DFT results

We ran r2SCAN on HfZrBr4Cl4 (space group P2, no. 3) (remark: doubtful: it includes the strain energy of another functional's geometry) and found that its E_mix (ref. HfZrCl8 and HfZrBr8, both P2) is 0.102 meV per atom.
When HfZrBr3Cl5 (space group P1) is calculated with rVV10 (remark: doubtful: it includes the strain energy of another functional's geometry), the E_mix (ref. HfZrCl8 and HfZrBr8, both P2) is 2.306 meV per atom.